{"compound": "ferroelectric orthorhombic HfO₂", "system": "W-for-Hf substitution (W_Hf), charge 0, spin 1, about C1 symmetry, nucleus: O with 1 W at 2.09 Å and 3 Hf at 2.13 to 2.25 Å, 2.09 Å from the atom with the most spin", "method": "HSE06", "remark": "the electron may be partly the host's own", "smallest-magnitude principal value of the ¹⁷O hyperfine tensor [MHz]": 0.42, "intermediate-magnitude principal value of the ¹⁷O hyperfine tensor [MHz]": -3.66, "¹⁷O A-tensor eigenvalue of largest magnitude [MHz]": 6.18, "A_iso^core(¹⁷O) [MHz]": 1.37}